Formula	Space group	System	Method	Remark	Result
Zn3Al2S6	C2	temperature: 300	r2SCAN	-	highest principal lattice thermal conductivity (LTC) at 300 K from an r2SCAN phonon BTE calculation 11.91 W m⁻¹ K⁻¹; r2SCAN-BTE orientationally averaged lattice thermal conductivity at 300 K in the isotopically pure limit 11.07 W m⁻¹ K⁻¹; fractional four-phonon contribution to the inverse lifetime of heat-carrying phonons at 300 K from Boltzmann transport theory at the r2SCAN level 7.4 %; Λ at κ_cum/κ_L = 0.5 (r2SCAN phonon BTE, 300 K) 213.0 nm; lattice thermal conductivity along the a axis at 300 K from the Boltzmann transport equation with r2SCAN 11.12 W m⁻¹ K⁻¹; phonon thermal conductivity along b at 300 K from r²SCAN Boltzmann transport calculations 9.88 W m⁻¹ K⁻¹
AlGeO3	P-31m	temperature: 300, grain: 5	Boltzmann equation in r2SCAN	-	mean κ_lat at T = 300 K obtained by solving the phonon Boltzmann equation with r2SCAN force constants 44.69 W m⁻¹ K⁻¹; smallest eigenvalue of the κ_L tensor at 300 K (r2SCAN-BTE) 32.87 W m⁻¹ K⁻¹; max-to-min anisotropy ratio of the phonon thermal conductivity at 300 K from r²SCAN BTE calculations 1.54; mean ratio of phonon line width to phonon frequency at 300 K (DFT-BTE, r2SCAN) 0.60 %; ratio of coherence conductivity κ_c to total lattice thermal conductivity κ_L at 300 K (BTE with the r2SCAN functional) 1.00 %; orientationally averaged lattice thermal conductivity κ_lat for 5 nm grains at 300 K from the Boltzmann transport equation with r2SCAN 3.84 W m⁻¹ K⁻¹
GdCo4B4	P4_2/nmc	(110) face	r2SCAN	-	E_surf 2.30 J m⁻²
Si2(CN2)N2	Aea2	-	G₀W₀@r2SCAN	-	computed minimum direct G0W0 band gap without excitonic effects 7.16 eV
ScZrRu2	Fm-3m	-	PBEsol with the coupling to phonons	-	linear specific heat coefficient 4.10 mJ/(mol K²)
Ca4GdSe5	I4/mmm	-	HSE06	-	computed band-gap energy 0.00 eV
CaAg10Al2	Immm	-	r2SCAN	-	mean atomic volume 18.4 Å³/atom
Zr2Co2Pb	Cmmm	-	r2SCAN	-	degree of current spin polarization (negative when minority-spin dominated) 0.00 %; lowest intraband plasma frequency over all polarization directions 2.06 eV; intraband plasma frequency maximised over crystal directions 4.12 eV; resistivity × mean free path (ρλ) 17.3 10⁻¹⁶ Ω m²; (ρλ)_min (best transport axis) 10.9 10⁻¹⁶ Ω m²; worst-axis ρλ product 35.7 10⁻¹⁶ Ω m²
K3Ta(O2)4	I-42m	-	DD-r2SCANH with spin-orbit coupling	-	computed band-gap energy 7.94 eV
Zr2N2S	P6_3/mmc	-	HSE06	-	computed direct gap E_g^dir 2.64 eV
CaCoZr(PO4)3	R3c	-	Boltzmann equation in r2SCAN+U	without scattering by spins	ratio of κ_ph along the most conductive direction to that along the least conductive (300 K, Boltzmann equation, r²SCAN+U) 1.20; lowest directional κ_L at 300 K (r2SCAN+U, phonon BTE) 1.30 W m⁻¹ K⁻¹; average κ_lat (r2SCAN+U, 300 K) 1.47 W m⁻¹ K⁻¹
Cd3ZnSe4	P-43m	-	Boltzmann equation in the hybrid HSE06	-	κ_C/(κ_P + κ_C) at 300 K (phonon BTE, HSE06) 2.04 %; κ_ph anisotropy ratio (max/min, 300 K, HSE06-BTE) 1.00; lattice thermal conductivity along the least conductive direction at 300 K (BTE, HSE06) 6.92 W m⁻¹ K⁻¹; phonon ⟨Γ/ω⟩ at 300 K (HSE06, BTE) 2.12 %; directionally averaged HSE06 κ_L at 300 K 6.92 W m⁻¹ K⁻¹
Li2YTa2O7	I4/mmm	-	r2SCAN	-	elastic shear modulus 71 GPa; E-modulus 177 GPa
orthorhombic MgSiN2	Pna21	-	r2SCAN	-	optical dielectric constant calculated with r2SCAN 4.07
spinel ZnCr2S4	-	-	HSE06	-	computed direct gap E_g^dir 1.81 eV
TlBa2NbO6	C2/m	(001) face	r2SCAN	may be polar	E_surf 1.18 J m⁻²
K2ZnTe2	Ibam	(010) face	r2SCAN+rVV10	-	ionisation energy 4.10 eV
Au2HgIn2Sn	P-4m2	-	r2SCAN with the coupling to phonons	-	γ (r2SCAN) 6.61 mJ/(mol K²)
ZnSiAs2	P-4m2	-	r2SCAN+rVV10	-	highest principal lattice thermal conductivity (LTC) at 300 K from an r2SCAN phonon BTE calculation 32.66 W m⁻¹ K⁻¹
stannite Cu2CdSiTe4	I-42m	-	HSE06	-	mean atomic volume 28.2 Å³/atom
ScInS3	Cmc2_1	-	r2SCAN's bands fitted to HSE06's (with spin-orbit coupling)	-	input bandgap (HSE06+SOC) 2.67 eV
Rb2LaCl5	Pnma	-	r2SCAN	-	mean atomic volume 30.8 Å³/atom
Cr3B2	P4/mbm	-	r2SCAN	-	elastic shear modulus 213 GPa; E-modulus 496 GPa
NdCrB4	Pbam	(010) surface	r2SCAN	-	E_surf 2.53 J m⁻²
Na2Mn3O7	P-1	-	r2SCAN+U	without scattering by spins	r2SCAN+U BTE mean phonon thermal conductivity at 300 K neglecting phonon-isotope scattering 7.91 W m⁻¹ K⁻¹
L21 Au2HfIn	-	(331) face	PBEsol	perhaps lowered by a distortion	E_surf 1.17 J m⁻²
NiZn5	P-62m	-	r2SCAN+rVV10	-	mass per unit volume 8.30 g/cm³; E_hull (compound itself excluded from the hull) 57 meV per atom; atomisation energy per atom 2.34 eV atom⁻¹; D(E_F) 0.30 per eV per atom
HgInPSe	R3m	-	r2SCAN	-	computed band-gap energy 0.23 eV
Nb4GeC2	Cmcm	-	r2SCAN	-	net magnetic moment μ 0.00 μB per atom
ordered InSe0.75S0.25	Cm	temperature: 900, bands: hse06, carriers: electrons, doping: 19	r2SCAN's bands fitted to HSE06's (with spin-orbit coupling)	-	input bandgap (HSE06+SOC) 1.27 eV
Rb2PdF6	Fm-3m	-	the Bethe-Salpeter equation for an X-ray absorption spectrum (on r2SCAN's bands)	-	BSE absorption cross-section at the first F K-edge peak 2.08 Mb
In3VO6	R3	temperature: 300	r2SCAN+U	without scattering by spins	lattice thermal conductivity along the most conductive direction at 300 K (BTE, r2SCAN+U) 6.95 W m⁻¹ K⁻¹; r2SCAN+U BTE mean phonon thermal conductivity at 300 K neglecting phonon-isotope scattering 6.62 W m⁻¹ K⁻¹; BTE-calculated LTC along the a axis at 300 K using r2SCAN+U 6.46 W m⁻¹ K⁻¹; r2SCAN+U phonon thermal conductivity in the b direction at 300 K from the Boltzmann transport equation 6.46 W m⁻¹ K⁻¹; lattice thermal conductivity along the c axis at 300 K (BTE, r2SCAN+U) 6.95 W m⁻¹ K⁻¹